DFT results

With DFT (LDA), we obtain for Sn2Ge2Se2STe (Pm) an energy relative to the composition-weighted average of Sn$_2$Ge$_2$Se$_3$Te and Sn$_2$Ge$_2$S$_3$Te in their Pm forms of 0.553 meV atom⁻¹, a shear modulus (VRH average) of 22.83 GPa, a polycrystalline Young's modulus (Hill) of 56.72 GPa, a frequency of the highest optical mode at Γ in the computed cell of 264.0 cm^-1 and a Hill-averaged Poisson ratio of 0.242.